Crystal, System, Method, Remark, Result
Ge-site B complexed with H in the vicinity of the Ge(001)–GeO2 interface, 3.6 Å on the germanium side of interface no. 1, HISS, one site in one model; one charge is only metastable; the same calculation in HSE06 missed its lab check, "Et − Ev (-1/-2), Ge 0.96 eV"
a Ge vacancy near the interface of SiO2 on Ge(001), "4.9 Å into the Ge from interface 1, at a site bonded to 4 Ge", HSE06, one site in one model; one charge is only metastable; a nearby site is lower; a lower state of another sort isn't counted; not converged with the cell's size; this method missed its lab check, "Et − Ev (-3/-4), Ge 0.99 eV; energy from the -3/-4 defect level up to the conduction band minimum of germanium -0.33 eV; Et − Ev (-3/-4), a-SiO2 4.39 eV; EC − Et (-3/-4, a-SiO2) 3.08 eV"
H interstitial near the Al2O3–Ge(001) interface, "0.0 Å deep in a-Al2O3 beyond interface no. 2 (lower Ge(001) face), attached to 1 O at charge state +1, to 1 Ge at charge state -1", r2SCAN, one site in one model; one charge is only metastable; its depth differs with its charge; the same calculation in HSE06 missed its lab check, "Et − Ev (+1/-1), Ge 0.54 eV"
an O vacancy near the interface of HfO2 on Ge(001), "0.4 Å into the amorphous HfO2 from interface 1, the upper (001) face of Ge against HfO2", r2SCAN, one site in one model; one charge is only metastable; the same calculation in HSE06 missed its lab check, "Et − Ev (0/-2), Ge 0.50 eV"